DFT results

HSE06 run on Rh-Ni-Al compound RhNiAl₂ [Fm3̄m, cubic], (110) face, slab thickness = 16.6 Å (remark: doubtful: it includes the strain energy of another functional's geometry) finished: specific surface energy = 1.6 J/m2
r²SCAN run on Sc-Zr-Ag compound Sc₄ZrAg₅ [P4/mmm, tetragonal], (101) face, slab thickness = 9.9 Å finished: specific surface energy = 1.5 J/m2
HSE06 run on Mn-Rh-Ga compound MnRh₂Ga [Fm3̄m, cubic], (110) face, slab thickness = 4.2 Å (remark: doubtful: it includes the strain energy of another functional's geometry) finished: specific surface energy = 1.9 J/m2
SevenNet-l3i5 (machine-learned potential) run on Pd4Au3In2 [C2/m], (001) surface, 8.3 Å film finished: specific surface energy = 1.1 J/m2
HSE06 run on Mn-Ni-Sn compound MnNiSn [F4̄3m, cubic], (110) face, slab thickness = 10.2 Å (remark: doubtful: it includes the strain energy of another functional's geometry) finished: specific surface energy = 1.2 J/m2
r²SCAN+SOC run on (100)-oriented GeNSc₃ surface [P4/mbm, tetragonal], slab thickness = 12.2 Å (remark: doubtful: it includes the strain energy of another functional's geometry) finished: specific surface energy = 1.4 J/m2
LDA run on (100)-oriented Ba₄BrSbTe₂ surface [I4/mmm, tetragonal], slab thickness = 13.8 Å (remark: doubtful: it includes the strain energy of another functional's geometry) finished: specific surface energy = 0.4 J/m2
HSE06 run on RaSr2F6 [I4/mmm], (100) surface, 8.4 Å film finished: specific surface energy = 0.5 J/m2